When the reaction Sn(Me2amd)* + 3 F* → Sn vacancy + SnF3(Me2amd)(g) (Me2amd = N,N'-dimethylacetamidinate) at a top Sn atom (originally bonded to 6 F) on SnF₄(001) (1.65 nm² slab cell) is calculated with rev-vdW-DF2//r²SCAN+rVV10 (remark: not checked against measurements), the etch product desorption energy is 3.40 eV.